[r²SCAN with a full core hole] amorphous mixed oxide of indium, gallium and zinc in the atomic proportions 1:2:1, O atom (neighbours Zn at 1.94 Å (which has 4 O), Ga at 1.98 Å (5 O), Zn at 2.08 Å (4 O), Ga at 2.15 Å (5 O); 2.52 Å from the defect) at an O vacancy (charge +2; the missing O was bonded to 1 In and 2 Zn; nearest metals Zn at 2.0 Å, In at 2.0 Å, Zn at 2.1 Å, Ga at 3.5 Å and In at 3.7 Å), 1 eV broadening, energy scale calibrated to ZnO's measured peak (remark: not checked against measurements; a learned potential made the glass; includes a lasting rearrangement of the glass): oxygen K-edge photoabsorption cross section at peak 1 of 2 = 1.43 Mb, oxygen K-edge photoabsorption cross section at peak 2 of 2 = 0.68 Mb
[HSE06] wurtzite gallium nitride (P63mc), nearest-neighbor F_N–As_N pair, charge +1, spin 1/2, about C1 symmetry, nucleus: F with 3 Ga at 1.99 to 2.29 Å, part of the defect, 2.54 Å from the atom with the most spin (remark: this charge is never the stable one; in a test radical the isotropic part was over 25% off the all-electron value): smallest-magnitude principal value of the ¹⁹F hyperfine tensor = 867 MHz, principal fluorine-19 hyperfine coupling of intermediate magnitude = 870 MHz, ¹⁹F principal hyperfine coupling constant (largest in magnitude) = 1169 MHz, core contribution to the ¹⁹F Fermi-contact hyperfine coupling = -50.3 MHz
[HSE06 on r²SCAN geometries] amorphous mixed oxide of indium, gallium and zinc in the atomic proportions 1:3:6, Zn atom (bonded to 4 O; 3.44 Å from the defect) at interstitial H (charge -1; as H on metal; nearest metals Zn at 1.7 Å, Zn at 1.9 Å, Zn at 2.0 Å, Zn at 3.1 Å and Zn at 3.4 Å) (remark: such values missed their lab check; a learned potential made the glass; usually not the lowest form at this charge; includes a lasting rearrangement of the glass; the sign means little, as η is near 1): ⁶⁷Zn quadrupole coupling constant (C_Q) = -20.6 MHz
[r²SCAN] amorphous In-Ga-Zn oxide (In:Ga:Zn = 1:1:2), O atom (neighbours Ga at 1.81 Å (which has 4 O), Ga at 2.01 Å (4 O), In at 2.11 Å (4 O); 2.4 Å from the defect) at interstitial H (charge -1; as H on metal; nearest metals Ga at 1.6 Å, In at 2.2 Å, Zn at 2.6 Å, Zn at 2.7 Å and Ga at 3.6 Å) (remark: such values missed their lab check; a learned potential made the glass; usually not the lowest form at this charge; includes a lasting rearrangement of the glass): nuclear quadrupole coupling constant C_Q of ¹⁷O = 4.75 MHz, asymmetry ηQ of the quadrupole coupling tensor = 0.51